DFT results

formula & symmetry & case & method & remark & result \\
\hline
Hf(NCO)⁺ + NCO dissociation channel of isolated Hf(NCO)2⁺ & - & - & ωB97M-V//ωB97X-D3(BJ) & not checked against measurements; spin-contaminated & dissociation energy D_0 4.83 eV \\
atomic S on NH2/NH-covered β-Si3N4(0001) (6.0 and 6.0 per square nanometre, respectively) & - & coverage 0.67 per nm², reacted: NSH2 (with NH2 from the surface, on Si) & ωB97M-V//r2SCAN+rVV10 & not checked against measurements; other products may be lower & adsorption energy of the reacted state relative to the gas-phase molecule (negative if exothermic) -2.00 eV \\
polar orthorhombic (Pca21) ZrO2 with Zn on 9.38% of the cation sites and compensating vacancies on 4.69% of the O sites & - & stress-free, one quasi-random Zr29Zn3O61 cell, uniform polarization reversal with oxygen crossing the cation planes, through Pbcm & r2SCAN & the same calculation in r2SCAN+rVV10 missed its lab check; real films switch at far lower fields & intrinsic coercive field from the maximum slope of the switching path, forward 14.8 MV/cm; intrinsic coercive field from the maximum slope of the switching path, backward 11.5 MV/cm \\
CoCp(CO)2 adsorbed on Mo(110), with half a layer of O in threefold hollows (2×1) & - & coverage 0.89 per nm², intact & r2SCAN+rVV10 & not checked against measurements & energy of adsorption, negative when adsorption is favorable -1.93 eV \\
indium gallium zinc oxide InGaZnO4 & P2/m, #10 & O vacancy defect (VO), with its cations ordered, on the O site with 1 Ga + 3 In neighbours at a mean 2.15 Å, net spin 0 μB at charge +2 and 1 μB at charge +1, in a metastable form at charge +1 & HISS & one charge is never the lowest (negative U); this method missed its lab check & transition level ε(+1/+2) measured from the VBM 3.55 eV; transition level ε(+1/+2) measured down from the CBM 0.49 eV \\
Au(110) substrate with a pseudomorphic Mo coating & - & 1 monolayer & r2SCAN+rVV10 & - & work function 4.21 eV; minimum first-layer–substrate Au distance 2.76 Å; net Bader charge per atom of the first layer 0.67 e; size of the outermost atomic layer's Hirshfeld spin moment, per atom 2.39 Bohr magnetons; d-band center of the topmost atomic layer (EF = 0) -0.24 eV \\
(0001) surface of fluorinated α-Al2O3, 15.3 F atoms/nm² & - & reaction Al(DME)* + 3 F* → Al vacancy + AlF3(DME)(g) (DME = 1,2-dimethoxyethane) at a top Al atom (originally bonded to 3 O and 3 F), 1.37 nm² cell & rev-vdW-DF2//r2SCAN+rVV10 & not checked against measurements; a state may be metastable & energy cost of releasing the etch product from the surface into the gas phase 2.33 eV \\
amorphous InZnO_x (In/Zn = 1/5) & - & In atom (bonded to 5 O; to 6 O without the defect; 2.63 Å from the defect) at an O vacancy (charge 0; the missing O was bonded to 3 In and 2 Zn; nearest metals In at 1.5 Å, Zn at 2.2 Å, Zn at 2.3 Å, In at 2.6 Å and In at 2.6 Å) & HSE06 on r2SCAN geometries & such values missed their lab check, which had only other elements; a learned potential made the glass; the sign means little, as η is near 1 & indium-115 quadrupolar coupling C_Q -141 MHz \\
reaction of adsorbed Ta(CH3O)5 with adsorbed H to form adsorbed Ta(CH3O)4 and adsorbed CH3OH on the Si-terminated (10-12) facet of TaSi2 & - & - & r2SCAN+rVV10//rev-vdW-DF2 & the same calculation in rev-vdW-DF2 missed its lab check; the saddle is only one stage's, and another may be higher; DFT didn't follow the whole path & activation barrier from reactants adsorbed at infinite separation 1.74 eV \\
w-GaN:Y with Y at 33.3% of cation sites & - & (0001) film at +2% biaxial strain, one quasi-random Ga32Y16N48 cell, lowest unconstrained path found for polarization reversal in 48 formula units & r2SCAN+rVV10 & - & transition-state volume per cation 27.29 Å3; c/a ratio at the saddle point 1.514; theoretical band gap (at the transition state) 1.8 eV \\
free-standing (010) slab of monoclinic (P21/c) Hf0.5Zr0.5O2 with 12 cation layers & - & Hf and Zr in alternate planes, bare & r2SCAN+rVV10 & the same calculation in HSE06 missed its lab check; the k-mesh can miss a band edge & E_vac − E_VBM(bulk) on the side with the higher vacuum level 8.17 eV; IP (bulk VBM, lower-vacuum-level side) 8.10 eV \\
gaseous CF3CHFCHF2 & - & name: 1,1,1,2,3,3-hexafluoropropane & ωB97X-D3(BJ) & - & least positive fluorine partial atomic charge (Hirshfeld) -0.09 e; most positive Hirshfeld charge on a single F atom -0.07 e; least positive Hirshfeld partial charge among the CH groups 0.07 e; highest net charge on an individual CH group from Hirshfeld population analysis 0.18 e; Hirshfeld charge of the C atom with no attached H 0.20 e \\
amorphous Ta2O5 with 4.7 OH per nm² & - & reaction MoOCl4 → MoOCl3* + Cl* (with one of the surface's O pulled off it and onto the Mo), 1.27 nm² cell & ωB97M-V//r2SCAN+rVV10 & not checked against measurements; one patch of a glass that a learned potential made; other bonds change too; the slab has a lower form & reaction energy before product desorption, relative to the separated reactants -2.13 eV \\
Si(100)-(2×1):H with one H per dimer atom & - & reaction Si-H* + Ru(tmm)(CO)3 → Si-Ru(CO)3(tmm·H)* (Ru(tmm)(CO)3 = tricarbonyl(trimethylenemethane)ruthenium) at a full inhibitor layer of butylphosphonic acid (bound by BuPO3H2 + H* → PC4H10O3* + H2; 5.1 per nm²), 1.18 nm² cell & optB88-vdW//r2SCAN+rVV10 & not checked against measurements; a surface atom is drawn up, over an unknown barrier; from a constrained structure, not a true saddle; its electronic state is in doubt; other bonds change too & energy of the transition state with respect to the separated reactants 5.30 eV; activation barrier from the adsorbed state 5.91 eV; ΔE‡ shift of the TS level by the inhibitor (inhibited − uninhibited, best site on each) 4.22 eV \\
dissociation of adsorbed C2H2 into adsorbed CHC and H on the Al/Sc-terminated Al3Sc(111) surface & - & - & RPBE//rev-vdW-DF2 & not checked against measurements & reaction energy with each species adsorbed separately 0.59 eV \\
SiBr2Cl on the Si-terminated C49-TiSi2(021) surface (a < c < b) & - & - & rev-vdW-DF2 & this method missed its lab check; some starts fell apart, so it may be short-lived & formation energy w.r.t. HCl(g) + SiH4(g) + HBr(g) + H2(g) -3.23 eV \\